Calculated properties

Sn4SSeTe2 (R-3m) by PET-MAD-S 1.6 (machine-learned potential) → elastic constant C<sub>44</sub> 35.94 GPa, Poisson's ratio (Voigt–Reuss–Hill average) 0.269, longitudinal acoustic velocity (polycrystalline average) 3.550 km s⁻¹, S-wave velocity of the polycrystalline material 1.997 km s⁻¹, Debye temperature (elastic) 214.9 K